r2SCAN+rVV10 gives hydroxylated m-HfO2 (001) surface, bridging OH density 7.6 nm⁻², following replacement of 3.8 OH nm⁻² by Cl (cell area 1.05 nm²) (remark: from a provisional projection) a Cl-Hf ICOHP (avg.), added Cl attached to 1 Hf of -4.52 eV and a mean Cl-Hf bond order (ICOBI) for added Cl bonded to 1 Hf of 0.71.